{"formula": "TiCrC2", "sg": "R-3m", "case": "(0001) plane strained biaxially by +1%", "xc": "PET-OMat-S (machine-learned potential)", "ΔE vs. the undeformed cell [meV atom⁻¹]": 2.588, "mean biaxial stress (tension positive) [GPa]": 4.456}
{"formula": "Fe5Co2Ni3", "sg": "P2/m", "case": "+2% strain applied along the [010] axis", "xc": "PET-OMat-S (machine-learned potential)", "ΔE vs. the undeformed cell [meV atom⁻¹]": 1.385, "applied uniaxial stress (σ > 0 for tension) [GPa]": 1.694}
{"formula": "rhombohedral WS2", "case": "(0001) plane strained biaxially by -4.5%", "xc": "PBE+D3(BJ)", "ΔE vs. the undeformed cell [meV atom⁻¹]": 73.68, "mean biaxial stress (tension positive) [GPa]": -16.11}
{"formula": "CdCuO2", "sg": "R3m", "case": "+0.5% strain applied along the [0001] axis", "xc": "MACE-MPA-0 (machine-learned potential)", "ΔE vs. the undeformed cell [meV atom⁻¹]": 0.137, "applied uniaxial stress (σ > 0 for tension) [GPa]": 0.619}
{"formula": "θ-Al2O3", "sg": "C2/m", "case": "+2% biaxial strain in the (001) plane, other dimensions held", "xc": "rigid-ion Morse (force field)", "ΔE vs. the undeformed cell [meV atom⁻¹]": 10.26, "mean biaxial stress (tension positive) [GPa]": 8.925}
{"formula": "InGaN2", "sg": "Cm", "case": "-1% strain applied along the [001] axis", "xc": "SevenNet-l3i5 (machine-learned potential)", "ΔE vs. the undeformed cell [meV atom⁻¹]": 0.715, "applied uniaxial stress (σ > 0 for tension) [GPa]": -1.645}
{"formula": "SrPbTi2O6", "sg": "I-42m", "case": "(001) plane strained biaxially by +0.5%", "xc": "PET-OMAD-S (machine-learned potential)", "ΔE vs. the undeformed cell [meV atom⁻¹]": 0.433, "mean biaxial stress (tension positive) [GPa]": 1.299}
{"formula": "GeSi2O6", "sg": "C2", "case": "+1% uniaxial strain along [001]", "xc": "DFT (PBE)", "ΔE vs. the undeformed cell [meV atom⁻¹]": 0.365, "applied uniaxial stress (σ > 0 for tension) [GPa]": 0.862}
{"formula": "CsSnBrI2 perovskite", "sg": "P4/mmm", "case": "+1.5% biaxial strain in the (001) plane", "xc": "PET-OMAD-S (machine-learned potential)", "ΔE vs. the undeformed cell [meV atom⁻¹]": 2.600, "mean biaxial stress (tension positive) [GPa]": 0.615}
{"formula": "Ag", "sg": "R-3m", "case": "+1.5% strain applied along the [1-100] axis", "xc": "EAM (force field)", "ΔE vs. the undeformed cell [meV atom⁻¹]": 1.192, "applied uniaxial stress (σ > 0 for tension) [GPa]": 1.482}
{"formula": "trigonal Te", "sg": "P3121", "case": "-1.2% uniaxial strain along [1-100]", "xc": "MACE-MPA-0+D3(BJ) (machine-learned potential)", "remark": "doubtful: it relaxed to a cell whose proportions differ from the given one's by over 8%", "ΔE vs. the undeformed cell [meV atom⁻¹]": 0.260, "applied uniaxial stress (σ > 0 for tension) [GPa]": -0.217}
{"formula": "K5AgS3", "sg": "P-62m", "case": "(0001) plane strained biaxially by +1.5%", "xc": "DFT (PBEsol)", "ΔE vs. the undeformed cell [meV atom⁻¹]": 2.400, "mean biaxial stress (tension positive) [GPa]": 0.817}
{"formula": "NbMoTe4", "case": "sheet, +1% biaxial strain in its plane", "xc": "CHGNet 0.3.0 (machine-learned potential)", "ΔE vs. the undeformed cell [meV atom⁻¹]": 1.773, "average in-plane stress (tensile positive) [N/m]": 0.730}
{"formula": "Na6S5O", "sg": "P31m", "case": "-1.5% biaxial strain in the (0001) plane", "xc": "r2SCAN meta-GGA", "ΔE vs. the undeformed cell [meV atom⁻¹]": 2.032, "mean biaxial stress (tension positive) [GPa]": -1.067}
{"formula": "CdZn5O6", "sg": "Cm", "case": "+2.4% biaxial strain in (100), no Poisson relaxation", "xc": "PET-OMAD-S (machine-learned potential)", "ΔE vs. the undeformed cell [meV atom⁻¹]": 12.66, "mean biaxial stress (tension positive) [GPa]": 6.498}
{"formula": "La3FeAl2O9", "sg": "Cmmm", "case": "(001) plane strained biaxially by +1.5%", "xc": "MACE-MPA-0 (machine-learned potential)", "ΔE vs. the undeformed cell [meV atom⁻¹]": 5.089, "mean biaxial stress (tension positive) [GPa]": 4.625}
{"formula": "rocksalt GeSe", "case": "+3% biaxial strain in (001), no Poisson relaxation", "xc": "DFT (PBEsol)", "ΔE vs. the undeformed cell [meV atom⁻¹]": 20.75, "mean biaxial stress (tension positive) [GPa]": 4.801}
{"formula": "In2GaPAs2", "sg": "Cm", "case": "+2% biaxial strain in the (001) plane, other dimensions held", "xc": "SevenNet-l3i5 (machine-learned potential)", "ΔE vs. the undeformed cell [meV atom⁻¹]": 8.133, "mean biaxial stress (tension positive) [GPa]": 2.352}
{"formula": "L12 Pd3Fe", "sg": "Pm-3m", "case": "(001) plane strained biaxially by -1.2%", "xc": "PET-OMat-S (machine-learned potential)", "ΔE vs. the undeformed cell [meV atom⁻¹]": 2.377, "mean biaxial stress (tension positive) [GPa]": -2.176}
{"formula": "PdNi6AgIn4", "sg": "Pmm2", "case": "(001) plane strained biaxially by +1.5%", "xc": "PET-OMAD-S (machine-learned potential)", "ΔE vs. the undeformed cell [meV atom⁻¹]": 4.126, "mean biaxial stress (tension positive) [GPa]": 2.671}
{"formula": "Pb2TiSnO6", "sg": "I4/m", "case": "-0.5% biaxial strain in the (110) plane", "xc": "SevenNet-0 (machine-learned potential)", "ΔE vs. the undeformed cell [meV atom⁻¹]": 0.607, "mean biaxial stress (tension positive) [GPa]": -1.475}
{"formula": "Al5P3As2", "sg": "I-4m2", "case": "(110) plane strained biaxially by -0.75%", "xc": "DFT (PBEsol)", "ΔE vs. the undeformed cell [meV atom⁻¹]": 0.903, "mean biaxial stress (tension positive) [GPa]": -0.908}
{"formula": "K2TaNbO6", "sg": "P4/mmm", "case": "[001], [100] shear strain component = +3.6%", "xc": "r2SCAN+D3(BJ)-ATM", "ΔE vs. the undeformed cell [meV atom⁻¹]": 5.381, "shear stress [GPa]": 3.784}
{"formula": "Li4AgInSn2", "sg": "R-3m", "case": "+1.5% strain applied along the [11-20] axis", "xc": "PET-OMat-S (machine-learned potential)", "ΔE vs. the undeformed cell [meV atom⁻¹]": 0.371, "applied uniaxial stress (σ > 0 for tension) [GPa]": 0.478}
{"formula": "W2MoO9", "sg": "Cmmm", "case": "(010) plane strained biaxially by -1%", "xc": "PET-OMAD-S (machine-learned potential)", "ΔE vs. the undeformed cell [meV atom⁻¹]": 4.566, "mean biaxial stress (tension positive) [GPa]": -4.947}
{"formula": "InAl3Sb4", "sg": "Amm2", "case": "+2% uniaxial strain along [001]", "xc": "PET-OMAD-S (machine-learned potential)", "ΔE vs. the undeformed cell [meV atom⁻¹]": 1.884, "applied uniaxial stress (σ > 0 for tension) [GPa]": 0.987}
{"formula": "InGa2Al2P5", "sg": "Imm2", "case": "(010) plane strained biaxially by -1.2%", "xc": "GFN1-xTB (tight binding)", "ΔE vs. the undeformed cell [meV atom⁻¹]": 2.845, "mean biaxial stress (tension positive) [GPa]": -1.698}
{"formula": "Pb2NiWO6", "sg": "Fm-3m", "case": "-2% strain applied along the [001] axis", "xc": "MACE-MPA-0 (machine-learned potential)", "ΔE vs. the undeformed cell [meV atom⁻¹]": 2.773, "applied uniaxial stress (σ > 0 for tension) [GPa]": -3.485}
{"formula": "NbTi3O8", "sg": "C2/m", "case": "-3% biaxial strain in (001), no Poisson relaxation", "xc": "DFT (PBEsol)", "ΔE vs. the undeformed cell [meV atom⁻¹]": 33.08, "mean biaxial stress (tension positive) [GPa]": -16.07}
{"formula": "GaAlB2N4", "sg": "P3m1", "case": "-4.5% biaxial strain in the (0001) plane", "xc": "DFT (PBEsol)", "ΔE vs. the undeformed cell [meV atom⁻¹]": 67.91, "mean biaxial stress (tension positive) [GPa]": -31.13}
{"formula": "SnSi3O8", "sg": "Pmm2", "case": "-1% uniaxial strain along [001]", "xc": "PET-MAD-S 1.6 (machine-learned potential)", "ΔE vs. the undeformed cell [meV atom⁻¹]": 1.516, "applied uniaxial stress (σ > 0 for tension) [GPa]": -5.462}
{"formula": "InPS4", "sg": "I-4", "case": "(001) plane strained biaxially by +2%", "xc": "SevenNet-0 (machine-learned potential)", "ΔE vs. the undeformed cell [meV atom⁻¹]": 0.726, "mean biaxial stress (tension positive) [GPa]": 0.217}